Computed values

Er<sub>2</sub>SiO<sub>4</sub>S (space group Cmce, no. 64), calculated at 300 K by r2SCAN meta-GGA → median MFP of heat-carrying phonons 36 nm, median v<sub>g</sub> of heat-carrying phonons 2.8 km/s, median lifetime of the phonons responsible for heat conduction 12 ps
Tl2SiS3 (space group P-1), at 300 K by r2SCAN+rVV10 → median MFP of heat-carrying phonons 9.0 nm, median v<sub>g</sub> of heat-carrying phonons 1.2 km/s, median lifetime of the phonons responsible for heat conduction 7.3 ps
Cu<sub>3</sub>NbSe<sub>2</sub>S<sub>2</sub> (space group Cmm2, no. 35), calculated at 600 K by r2SCAN meta-GGA → median MFP of heat-carrying phonons 36 nm, median v<sub>g</sub> of heat-carrying phonons 2.1 km/s, median lifetime of the phonons responsible for heat conduction 15 ps
MgZn3Se4 (space group P-43m), at 300 K by r2SCAN meta-GGA → median MFP of heat-carrying phonons 100 nm, median v<sub>g</sub> of heat-carrying phonons 2.1 km/s, median lifetime of the phonons responsible for heat conduction 46 ps
LiCdBO3 (space group P-1), at 600 K by r2SCAN meta-GGA → median MFP of heat-carrying phonons 31 nm, median v<sub>g</sub> of heat-carrying phonons 2.7 km/s, median lifetime of the phonons responsible for heat conduction 10 ps
CaMgSn (space group P-62m), at 300 K by r2SCAN meta-GGA → median MFP of heat-carrying phonons 48 nm, median v<sub>g</sub> of heat-carrying phonons 2.7 km/s, median lifetime of the phonons responsible for heat conduction 15 ps
Tl<sub>2</sub>CdSnTe<sub>4</sub> (space group I-42m, no. 121), calculated at 300 K by r2SCAN+rVV10 → median MFP of heat-carrying phonons 4.1 nm, median v<sub>g</sub> of heat-carrying phonons 1.2 km/s, median lifetime of the phonons responsible for heat conduction 4.2 ps
ErSCl (space group Pmmn, no. 59), calculated at 600 K by r2SCAN+rVV10 → median MFP of heat-carrying phonons 15 nm, median v<sub>g</sub> of heat-carrying phonons 2.1 km/s, median lifetime of the phonons responsible for heat conduction 7.3 ps
ordered Sr<sub>0.75</sub>Ca<sub>0.25</sub>S (space group P4/mmm, no. 123), calculated at 600 K by r2SCAN+rVV10 → median MFP of heat-carrying phonons 22 nm, median v<sub>g</sub> of heat-carrying phonons 2.8 km/s, median lifetime of the phonons responsible for heat conduction 7.7 ps
AuGaS2 (space group Cc), at 300 K by r2SCAN meta-GGA → median MFP of heat-carrying phonons 70 nm, median v<sub>g</sub> of heat-carrying phonons 1.6 km/s, median lifetime of the phonons responsible for heat conduction 35 ps
SrGaAlSe4 (space group P4/nbm), 600 K by r2SCAN+rVV10 → median MFP of heat-carrying phonons 11 nm, median v<sub>g</sub> of heat-carrying phonons 2.0 km/s, median lifetime of the phonons responsible for heat conduction 5.6 ps
Mg<sub>2</sub>TaVO<sub>6</sub> (space group R3, no. 146), calculated at 600 K by r2SCAN+U → median MFP of heat-carrying phonons 25 nm, median v<sub>g</sub> of heat-carrying phonons 3.8 km/s, median lifetime of the phonons responsible for heat conduction 4.7 ps
GeVO4 (space group I41md), at 600 K by r2SCAN+U → median MFP of heat-carrying phonons 16 nm, median v<sub>g</sub> of heat-carrying phonons 4.4 km/s, median lifetime of the phonons responsible for heat conduction 3.4 ps
Ag<sub>2</sub>Cr<sub>2</sub>SbS<sub>6</sub> (space group C2/m, no. 12), calculated at 300 K by r2SCAN meta-GGA → median MFP of heat-carrying phonons 26 nm, median v<sub>g</sub> of heat-carrying phonons 2.7 km/s, median lifetime of the phonons responsible for heat conduction 10 ps
CuInW2O8 (space group C2/c), at 300 K by r2SCAN meta-GGA → median MFP of heat-carrying phonons 19 nm, median v<sub>g</sub> of heat-carrying phonons 2.3 km/s, median lifetime of the phonons responsible for heat conduction 8.6 ps
IrPTe (space group Pbca, no. 61), calculated at 300 K by r2SCAN meta-GGA → median MFP of heat-carrying phonons 120 nm, median v<sub>g</sub> of heat-carrying phonons 2.6 km/s, median lifetime of the phonons responsible for heat conduction 58 ps
Cu3(SeO3)2Br2 (space group C2/m), at 300 K by r2SCAN+rVV10 → median MFP of heat-carrying phonons 17 nm, median v<sub>g</sub> of heat-carrying phonons 2.2 km/s, median lifetime of the phonons responsible for heat conduction 5.6 ps
orthorhombic Gd<sub>2</sub>TiO<sub>5</sub>, calculated at 300 K by r2SCAN meta-GGA → median MFP of heat-carrying phonons 73 nm, median v<sub>g</sub> of heat-carrying phonons 2.9 km/s, median lifetime of the phonons responsible for heat conduction 23 ps
NaNdS<sub>2</sub> (space group R-3m, no. 166), calculated at 300 K by r2SCAN meta-GGA → median MFP of heat-carrying phonons 19 nm, median v<sub>g</sub> of heat-carrying phonons 2.4 km/s, median lifetime of the phonons responsible for heat conduction 7.2 ps
In(TeO<sub>3</sub>)Cl (space group P2<sub>1</sub>/c, no. 14), calculated at 600 K by r2SCAN+rVV10 → median MFP of heat-carrying phonons 27 nm, median v<sub>g</sub> of heat-carrying phonons 2.5 km/s, median lifetime of the phonons responsible for heat conduction 8.8 ps
Zn2SiO4-V (space group Imma), at 600 K by r2SCAN meta-GGA → median MFP of heat-carrying phonons 14 nm, median v<sub>g</sub> of heat-carrying phonons 3.6 km/s, median lifetime of the phonons responsible for heat conduction 4.0 ps
Cr4OF11 (space group C2), at 600 K by r2SCAN+U → median MFP of heat-carrying phonons 16 nm, median v<sub>g</sub> of heat-carrying phonons 3.7 km/s, median lifetime of the phonons responsible for heat conduction 4.1 ps
FeScIn<sub>2</sub>O<sub>6</sub> (space group R3, no. 146), calculated at 300 K by r2SCAN+U → median MFP of heat-carrying phonons 90 nm, median v<sub>g</sub> of heat-carrying phonons 3.4 km/s, median lifetime of the phonons responsible for heat conduction 22 ps
orthorhombic perovskite GdGaO<sub>3</sub>, calculated at 300 K by r2SCAN meta-GGA → median MFP of heat-carrying phonons 60 nm, median v<sub>g</sub> of heat-carrying phonons 2.9 km/s, median lifetime of the phonons responsible for heat conduction 16 ps
FeCr<sub>2</sub>SeS<sub>3</sub> (space group Cm, no. 8), calculated at 600 K by r2SCAN meta-GGA → median MFP of heat-carrying phonons 12 nm, median v<sub>g</sub> of heat-carrying phonons 3.0 km/s, median lifetime of the phonons responsible for heat conduction 3.3 ps
LiPdGaF<sub>6</sub> (space group P-31c, no. 163), calculated at 600 K by r2SCAN meta-GGA → median MFP of heat-carrying phonons 16 nm, median v<sub>g</sub> of heat-carrying phonons 2.8 km/s, median lifetime of the phonons responsible for heat conduction 4.5 ps
NaInO2 (space group R-3m), at 300 K by r2SCAN meta-GGA → median MFP of heat-carrying phonons 30 nm, median v<sub>g</sub> of heat-carrying phonons 3.3 km/s, median lifetime of the phonons responsible for heat conduction 8.0 ps
CdI2-type TiCl<sub>2</sub>, calculated at 300 K by r2SCAN+U+rVV10 → median MFP of heat-carrying phonons 28 nm, median v<sub>g</sub> of heat-carrying phonons 2.5 km/s, median lifetime of the phonons responsible for heat conduction 9.2 ps
NiWO<sub>4</sub> (space group C2/m, no. 12), calculated at 300 K by r2SCAN+U → median MFP of heat-carrying phonons 66 nm, median v<sub>g</sub> of heat-carrying phonons 2.6 km/s, median lifetime of the phonons responsible for heat conduction 16 ps
IO<sub>2</sub>F (space group P2<sub>1</sub>2<sub>1</sub>2<sub>1</sub>, no. 19), calculated at 300 K by r2SCAN+rVV10 → median MFP of heat-carrying phonons 10 nm, median v<sub>g</sub> of heat-carrying phonons 1.9 km/s, median lifetime of the phonons responsible for heat conduction 5.3 ps
KLi6BiO6 (space group R-3m), at 600 K by r2SCAN meta-GGA → median MFP of heat-carrying phonons 18 nm, median v<sub>g</sub> of heat-carrying phonons 3.1 km/s, median lifetime of the phonons responsible for heat conduction 6.6 ps
PbFCl-type ZrOS, calculated at 600 K by r2SCAN meta-GGA → median MFP of heat-carrying phonons 6.6 nm, median v<sub>g</sub> of heat-carrying phonons 3.8 km/s, median lifetime of the phonons responsible for heat conduction 2.2 ps